Calculated properties

Compound, Symmetry, System, Theory, Remark, Energy relative to the Pnma phase [meV/atom]
ε-molybdenum trioxide, -, -, DFT-LDA, -, -0.11
rock salt tin selenide, "Fm-3m, no. 225", -, r2SCAN+rVV10, doubtful: it includes the strain energy of another functional's geometry, 26.94
HAlO2, "Pmmn, no. 59", -, PBEsol+D3, doubtful: it includes the strain energy of another functional's geometry, 94.10
dicalcium silicate (Ca2SiO4), "P6_3mc, no. 186", -, MACE-MPA-0 (machine-learned potential), -, 231.2
niobium phosphide (NbP), "P6_3/mmc, no. 194", starting from the wurtzite structure, DFT (r2SCAN), doubtful: it includes the strain energy of another functional's geometry, 281.4
germanium monosulfide (GeS), "P6_3/mmc, no. 194", -, DFT (PBEsol), doubtful: it includes the strain energy of another functional's geometry, 119.7
CaF2, P4/mmm, -, SevenNet-l3i5+D3(BJ) (machine-learned potential), -, 202.4
calcite calcium carbonate, -, -, DFT-LDA, doubtful: it includes the strain energy of another functional's geometry, -14.48
platinum silicide (PtSi), "F-43m, no. 216", -, DFT (PBE), doubtful: it includes the strain energy of another functional's geometry, 264.1
potassium nitrate (KNO3), "Pmmn, no. 59", initial space group P21/m, PET-MAD-S 1.6+D3(BJ) (machine-learned potential), -, 7.32
magnesium orthosilicate (Mg2SiO4), "Fd-3m, no. 227", -, rigid-ion Morse (force field), -, -76.22
cesium lead bromide (CsPbBr3), "Amm2, no. 38", -, DFT (PBE), doubtful: it includes the strain energy of another functional's geometry, 4.95